First-principles data

1. MnAl3 (space group Fmmm): DFT (PBEsol) B0 127 GPa
2. Sr4Cu4Si3Ge5 (space group Cm): PET-MAD-S 1.6 (machine-learned potential) B0 68 GPa
3. WMoPt4 (space group P4/mmm): PET-OMAD-S (machine-learned potential) B0 271 GPa
4. MoPd₅ (space group Cmmm, #65): DFT (PBEsol) B0 221 GPa
5. Y₆Rh₅Pd (space group Cmmm, #65): PET-OMat-S (machine-learned potential) B0 103 GPa
6. Hf3TaMn4 (space group P4/mmm): DFT (PBEsol) B0 180 GPa
7. MoPt₃ (space group P6₃/mmc, #194): DFT (r2SCAN) B0 285 GPa
8. FeGa₄In (space group I4/mcm, #140): PET-OMat-S (machine-learned potential) B0 76 GPa
9. TaNb3Co8Ga4 (space group Pm-3m): MACE-MPA-0 (machine-learned potential) B0 213 GPa
10. SrAg₂GaSi (space group I4mm, #107): PET-OMat-S (machine-learned potential) B0 59 GPa
11. ordered VZn₀.₅Hg₁.₅Ga (space group Fmmm, #69): hybrid DFT (HSE06) B0 116 GPa
12. SnPb₃Se₄ (space group C2/m, #12): GFN1-xTB (tight binding) B0 31 GPa
13. ZrNbSb (space group Fmmm, #69): PET-OMat-S (machine-learned potential) B0 122 GPa
14. BeCd₃TeSe₃ (space group R3m, #160): DFT (PBEsol) B0 54 GPa
15. Zr₄IrPt (space group P4/mcc, #124): DFT (PBEsol) B0 151 GPa
16. Cr₅Co (space group Cmmm, #65): MEAM (force field) B0 188 GPa